First-principles data

ordered Hf0.4Zr0.2Ti0.4OsIrAl (space group C2, no. 5) was studied in r2SCAN, where its ΔH_f equals -0.91 eV per atom.
Within r²SCAN+U, RuO4 (space group C2/c) is found to have a ΔH_f of -0.44 eV per atom. In experiments on RuO4 (C2/c), the formation enthalpy is -240 kJ/mol (monoclinic, 298 K).
Within PBEsol, Mg2Sn5Te8 (space group P-3m1) is found to have a ΔH_f of -0.34 eV per atom.
ternary skutterudite Ge3Rh2Se3 (space group R-3, no. 148) was studied in r2SCAN, where its ΔH_f equals -0.55 eV per atom.
HfLaO6Ta (space group Pna21, no. 33) was studied in HSE06, where its ΔH_f equals -3.46 eV per atom.
FePd (iron palladium) (space group P2/m, no. 10) was studied in r2SCAN, where its ΔH_f equals -0.08 eV per atom.
As3Cs6In (space group P21/m, no. 11) was studied in r²SCAN+rVV10, where its ΔH_f equals -0.61 eV per atom.
Br3Ca4KP2 (space group R-3m, no. 166) was studied in r2SCAN, where its ΔH_f equals -1.83 eV per atom.
Within r2SCAN, AsHf2O24Ti9 (space group P2, no. 3) is found to have a ΔH_f of -3.19 eV per atom.
Within r2SCAN, AuCs2 (space group P42/mnm, no. 136) is found to have a ΔH_f of -0.21 eV per atom.
Cl2HfSe4W (space group C2, no. 5) was studied in r²SCAN+rVV10, where its ΔH_f equals -1.17 eV per atom.
Within r²SCAN+rVV10, Al2AsGa3O10 (space group C2/m, no. 12) is found to have a ΔH_f of -2.33 eV per atom.